Simulation summary

Q: What does r2SCAN meta-GGA give for an O atom (bonded to 1 In and 2 Zn; to 1 In and 3 Zn without the defect; 2.81 Å from the defect) at an O vacancy holding one H (charge +1; as H on metal; the missing O was bonded to 1 In and 3 Zn; nearest metals Zn at 1.9 Å, Zn at 2.0 Å, In at 2.3 Å, Zn at 2.6 Å and Zn at 3.4 Å) in amorphous In-Zn mixed oxide with a molar In-to-Zn ratio of 1:2 (remark: such values missed their lab check; a learned potential made the glass)?
A: The ¹⁷O quadrupole coupling constant (C_Q) is -1.68 MHz and the ηQ is 0.53.

Q: What does r2SCAN meta-GGA give for an O atom (bonded to 1 In and 2 Ga; 3.93 Å from the defect) at interstitial H (charge +1; as a hydroxyl; nearest metals Ga at 2.2 Å, Ga at 2.5 Å, In at 2.6 Å, Ga at 2.8 Å and Ga at 3.0 Å) in amorphous In-Ga mixed oxide with a molar In-to-Ga ratio of 1:5 (remark: such values missed their lab check; a learned potential made the glass)?
A: The ¹⁷O quadrupole coupling constant (C_Q) is 5.35 MHz and the ηQ is 0.35.

Q: What does r2SCAN meta-GGA give for an O atom (bonded to 3 Ga; 3.68 Å from the defect) at an O vacancy holding one H (charge -1; as H on metal; the missing O was bonded to 3 Ga; nearest metals Ga at 1.4 Å, Ga at 1.5 Å, Ga at 2.6 Å, Ga at 2.8 Å and Ga at 3.4 Å) in Ga2O3 with an amorphous structure (remark: such values missed their lab check; a learned potential made the glass; the structure isn't a minimum in HSE06; metals trap two of the electrons)?
A: The ¹⁷O quadrupole coupling constant (C_Q) is 4.04 MHz and the ηQ is 0.52.

Q: What does LAK on r²SCAN geometries give for an O atom (bonded to 1 In and 2 Ga; 2.79 Å from the defect) at interstitial H (charge -1; as H on metal; nearest metals Ga at 1.7 Å, In at 1.9 Å, Ga at 3.1 Å, Ga at 3.2 Å and In at 3.2 Å) in amorphous In-Ga mixed oxide with a molar In-to-Ga ratio of 1:2 (remark: such values missed their lab check; a learned potential made the glass; usually not the lowest form at this charge; includes a lasting rearrangement of the glass)?
A: The ¹⁷O quadrupole coupling constant (C_Q) is 5.26 MHz.